DFT results

NiRe2O8 (nickel(II) perrhenate) (P-3m1) by rVV10 → ΔEf -1.6 eV/atom
MoGeSi (P-62m) by r2SCAN → ΔEf 0.2 eV/atom
Si4As7N (R3) by PET-OMat-S (machine-learned potential) → ΔEf 0.1 eV/atom
Bi2S3 (bismuth trisulfide) (C2/m) by LDA → ΔEf -0.4 eV/atom; vs measured: Bi2S3 (bismuthinite, Pnma): formation enthalpy -34.2 kcal/mol, or -0.297 eV/atom
ZnMgPd4Ca4 (C2/m) by SOGGA → ΔEf -0.6 eV/atom
Al2La2SeS3 (Pm) by PET-OMat-S (machine-learned potential) → ΔEf -1.4 eV/atom
Mg4Te3Se (P6_3mc) by PBEsol → ΔEf -0.9 eV/atom
La2PtPdP2 (P-6m2) by BLYP → ΔEf -1.3 eV/atom
PtSrSe6 (P-1) by PBEsol → ΔEf -0.5 eV/atom
NiTi3 (P4/mmm) by r2SCAN → ΔEf -0.2 eV/atom
ZrRuIrSi2 (I-4m2) by HSE06 → ΔEf -1.1 eV/atom
Pd4Te3Se5 (P3m1) by PBEsol → ΔEf -0.3 eV/atom